Calculated properties

Calculations on tetragonal LaPdZnGe2 [I-4m2] with HISS+SOC yield a theoretical band gap of 0.00 eV.

With TASK, we obtain for Ga2Al3P4As [Imm2] (-1.2% biaxial strain in the (010) plane) a theoretical smallest direct gap of 2.251 eV.

Calculations on rhombohedral Mg2ScAl3O8 [R-3m] with DFT (PBEsol) yield a volume of 10.1 Å³/atom.

Calculations on orthorhombic SrCaPt2Ga [Imm2] (-1.5% (010) biaxial strain) with HSE06 hybrid DFT yield a density of states within about 0.2 eV of the Fermi level of 0.282 states/eV per atom, an energy relative to the unstrained cell of 4.829 meV/atom and a mean in-plane stress, positive in tension of -2.295 GPa.

With r2SCAN meta-GGA, we obtain for monoclinic Hg2Al [P21/m] (at the lattice parameters of Ag2Al) (remark: without LO-TO splitting) a highest zone-center phonon of 376 cm-1.

With r2SCAN meta-GGA, we obtain for monoclinic Au2InAlS2Se2 [C2] (-1% (010) biaxial strain) (remark: without LO-TO splitting) a highest zone-center phonon of 464 cm-1.

Calculations on orthorhombic SrGa2Se2Te2 [Cccm] with vdW-DF3-opt1 yield a volume of 29.3 Å³/atom.

Calculations on monoclinic GaScGe2O7 [C2] with r2SCAN meta-GGA yield a volume of 11.7 Å³/atom.